With WC, we obtain for Rh3Au (Cmmm) a density of states within about 0.2 eV of the Fermi level of 1.716 states/eV per atom and a mean Fermi velocity of 3.058 10⁵ m/s.

With OFR2, we obtain for Hf2MnCo3 (R-3m) (-1.5% biaxial strain in the (0001) plane) a magnetic moment of 0.53 μB per atom.

With BEEF-vdW, we obtain for KNaPuCl6 (Cm) (+3% biaxial strain in the (001) plane, other dimensions held) a magnetic moment of 0.44 μB per atom.

Calculations on Al2B3Ga2P7 (R3m) with TASK yield a calculated band gap of 1.15 eV.

Calculations on tetragonal spinel O4V2Zn (at 2 GPa) with BEEF-vdW yield a magnetic moment of 0.00 μB per atom.

With DFT-r2SCAN, we obtain for Hf2Pt3Ni3 (Pmmm) a volume of 14.4 Å³ per atom.

With PET-OMAD-S (machine-learned potential), we obtain for Cu4IrW (F-43m) a bulk modulus of 238 GPa.

Calculations on Cu3Fe6Ir2Pd (P4/mmm) with PET-OMat-S (machine-learned potential) yield a lowest optical phonon at the zone centre (negative if imaginary) of 43.59 cm⁻¹.

Calculations on FeNi9Cu2 (P4/mmm) (-2.4% uniaxial strain along [001]) with mTASK yield a magnetic moment of 0.78 μB per atom.

With TM, we obtain for BaCrS2 (P4/nmm) (biaxially strained by +3% in the (001) plane, cell otherwise fixed) a magnetic moment of 1.00 μB per atom.

Calculations on CMn2Sn2Zr2 (I4/mmm) (keeping the Mn2Zr2CGe2 lattice) with DFT (LDA) yield a magnetic moment of 0.24 μB per atom.

Calculations on Cl2NiO2Sr2 (I4/mmm) (magnetic ordering: ferromagnetic) with DFT-PBEsol yield a magnetic moment of 0.09 μB per atom.